Simulation summary

In2TeSe4 (I4/m) / r2SCAN+rVV10 / mass density: 5.61 g/cm3 / energy of cohesion: 3.15 eV per atom
BaLaO2 (R-3m) / DFT-r2SCAN / mass density: 6.75 g/cm3 / energy above the convex hull of competing phases: 61 meV per atom / energy of cohesion: 5.85 eV per atom / electronic DOS g(E_F): 0.34 per eV per atom
HgBe3O4 (P-62c) / r2SCAN+rVV10 / mass density: 6.18 g/cm3 / energy of cohesion: 5.14 eV per atom / electronic DOS g(E_F): 0.033 per eV per atom
Fe3CoB3 (Cmcm) / DFT-r2SCAN / mass density: 7.14 g/cm3 / energy above the convex hull of competing phases: 33 meV per atom / energy of cohesion: 5.56 eV per atom / electronic DOS g(E_F): 0.42 per eV per atom
Cu8MnTa10F60 (P-1) / r2SCAN+U / mass density: 3.06 g/cm3 / energy above the convex hull of competing phases: 63 meV per atom
V4BeC4 (I4/m) / DFT-PBEsol / mass density: 5.12 g/cm3 / energy above the convex hull of competing phases: 192 meV per atom / electronic DOS g(E_F): 0.44 per eV per atom
Ni2Sc2O5 (P-1) / r2SCAN+U / mass density: 5.23 g/cm3 / energy above the convex hull of competing phases: 51 meV per atom
ReN2 (P4/mbm) / DFT-r2SCAN / mass density: 14.16 g/cm3 / energy above the convex hull of competing phases: 634 meV per atom / electronic DOS g(E_F): 0.21 per eV per atom
CoPd2Se2 (Ibam) / DFT-PBEsol / mass density: 9.32 g/cm3 / energy above the convex hull of competing phases: -41 meV per atom / electronic DOS g(E_F): 0.59 per eV per atom
Fe8Ni (P63/mmc) / DFT-r2SCAN / mass density: 7.86 g/cm3 / energy above the convex hull of competing phases: 95 meV per atom / energy of cohesion: 4.61 eV per atom / electronic DOS g(E_F): 0.55 per eV per atom
monazite-type calcium selenate (P21/c) / DFT-r2SCAN / mass density: 3.87 g/cm3 / energy above the convex hull of competing phases: 8 meV per atom / energy of cohesion: 4.47 eV per atom; vs expt.: CaSeO4 (tetragonal, I41/a): density 3.93 g/cm³
Be3Sb2P4 (P-3m1) / r2SCAN+rVV10 / mass density: 3.83 g/cm3 / energy above the convex hull of competing phases: 205 meV per atom / energy of cohesion: 3.58 eV per atom / electronic DOS g(E_F): 0.21 per eV per atom
Mn6GeO8 (I-4) / r2SCAN+U / mass density: 4.77 g/cm3
Mg3VN2Se2 (Pca21) / r2SCAN+rVV10 / mass density: 3.96 g/cm3 / energy above the convex hull of competing phases: 69 meV per atom / energy of cohesion: 4.47 eV per atom
Zn2AuSbO6 (Cccm) / r2SCAN+rVV10 / mass density: 7.76 g/cm3 / energy above the convex hull of competing phases: 61 meV per atom / energy of cohesion: 3.96 eV per atom
Co4Rh7Zn2Ga6Ge (P4/mmm) / DFT-r2SCAN / mass density: 10.04 g/cm3 / energy above the convex hull of competing phases: 66 meV per atom / energy of cohesion: 4.51 eV per atom / electronic DOS g(E_F): 0.40 per eV per atom